Simulation summary

## (001)-oriented CuAl₂ surface in I4/mcm, outer planes as cut: Al4/Cu2/Al4/Cu2 at depths of 0.0/1.2/2.4/3.7 Å, axes: 6.0 × 6.0 × 4.9 Å
optB88-vdW//rev-vdW-DF2 results
remark: not checked against measurements
surface energy per unit area (at mid-range chemical potentials): 0.94 J m⁻²

## antimony atom replacing molybdenum in a free-standing 2H-MoSe₂ monolayer
r2SCAN+rVV10 + SOC results
remark: such values missed their lab check
(-/2-) double acceptor level above the valence band: 2.02 eV
(-/2-) double acceptor level below the conduction band: -0.56 eV
(-1/-2) charge transition level relative to the vacuum level: -3.46 eV

## hexagonal BN, Ptᵢ defect
r2SCAN+rVV10 with HSE06 band edges results
remark: a lower state may be missing; spin-orbit coupling matters here, and is left out; less sure for a partly filled d or f shell; the host's gap may be too narrow
(+/0) donor level above the valence band: 1.28 eV
(+/0) donor level below the conduction band: 4.23 eV
(0/2-) transition level above the valence band: 4.39 eV
(0/2-) transition level below the conduction band: 1.13 eV

## 4H-SiC in P6₃mc, P_Si–Hᵢ complex, 4H polytype, charge +1, spin 1/2, on the hexagonal site of Si, about C3v symmetry, nucleus: C with 4 Si at 1.87 to 1.90 Å, 3.55 Å from the atom with the most spin, mean of 3 alike
hybrid DFT (HSE06) results
remark: this charge is never the stable one
carbon-13 contact hyperfine coupling: 4.25 MHz
¹³C anisotropic hyperfine parameter b (A∥ = a + 2b): 0.24 MHz
N↑ − N↓ in the atom's Voronoi cell: 0.000 electrons

## pair of (110)-oriented C11b WSi₂ crystals joined through 7 atomic (111) planes of B1-structure TaN with N termination, bottom-to-top order, 3:7:3 commensurate interface supercell (surface cells per layer), max. strain 3.4%, layer-to-layer twist of close-packed rows 19°, then 19°
LAK + Landauer transport results
remark: the same calculation in r2SCAN missed its lab check on sharp joins of pure metals; an idealized interface; a layer is distorted or partly rebuilt; sensitive to the cell, as the crystal has few channels; a lower structure may exist
area-normalized resistance: 40.5 fΩ m²
mean electron reflectivity: 84.1 %
conductance per area from the Landauer formula: 0.02075 ×10¹⁵ S/m²

## dissociative electron ionisation of an isolated TiCl₃I molecule giving neutral TiCl₂I, Cl⁺ and 2 outgoing electrons
B2GP-PLYP-D3(BJ)//ωB97X-D3(BJ) results
remark: not checked against measurements
thermochemical onset at 0 K: 16.99 eV

## clean Ir(111) surface, surface Ir atom (bonded to 9 Ir, and to Cl and Mo of the adsorbate; 0.1 Å above the adsorbate-free surface's top heavy atom) beside reacted MoOCl4 (split into Cl3MoO (on Ir) and Cl (on Ir)), surface concentration Γ = 0.98 nm⁻²
r2SCAN+rVV10 results
remark: other products may be lower
shortest Ir–Ir bond: 2.68 Å
max. Ir-Ir bond distance: 2.79 Å
distance from surface Ir to the bonded Cl atom of the adsorbate: 2.42 Å
distance from surface Ir to the bonded Mo atom of the adsorbate: 3.03 Å

## reaction Pt(cyclo[CCHCHCHCH])* → Pt* + cyclo[CCHCHCHCH]* on Si-terminated PtSi(011) (axes b < a < c)
r2SCAN+rVV10//rev-vdW-DF2 results
remark: the same calculation in rev-vdW-DF2 missed its lab check; the saddle has no imaginary mode on a rigid slab
activation energy from the adsorbed reactant: 0.94 eV

## InGaZnO₄ (amorphous, low density, 5.53 g/cm³), O atom (bonded to 1 Ga and 2 Zn; 2.93 Å from the defect) at an O vacancy holding one H (charge +1; as H on metal; the missing O was bonded to 2 In and 1 Ga; nearest metals Ga at 2.0 Å, In at 2.1 Å, In at 2.7 Å, Ga at 3.0 Å and Zn at 3.3 Å)
LAK on r2SCAN geometries results
remark: such values missed their lab check; a learned potential made the glass
electric quadrupole coupling constant C_Q of the O-17 nucleus: 4.85 MHz

## monoclinic HfO₂, V_O defect, charge -2, spin 1, on the O site with 4 Hf at a mean 2.20 Å, about C1 symmetry, nucleus: Hf with 7 O at 2.06 to 2.24 Å, 3.42 Å from the atom with the most spin
DD-PBE0 on HSE06 geometries results
remark: hardly checked against measurements for such a metal; the ground state is unsure; the orbital term is left out, and may be large; the isotropic part lacks core polarization
isotropic component of the ¹⁷⁷Hf hyperfine tensor: 11.5 MHz
¹⁷⁷Hf anisotropic hyperfine parameter b (A∥ = a + 2b): -0.43 MHz

## the reaction SiHF* → SiH* + F* on Si-terminated NiSi2(111)
RPBE//rev-vdW-DF2 results
activation energy from the adsorbed reactant: 0.75 eV

## gaseous TeI2, name: tellurium diiodide
ωB97M-V//ωB97X-D3(BJ) results
Te 5p character of the added electron's orbital in the geometry-optimised anion: 80 %
I 5p character of the added electron's orbital in the geometry-optimised anion: 20 %
root-mean-square (RMS) radius of the orbital occupied by the extra electron in the geometry-optimized anion: 2.1 Å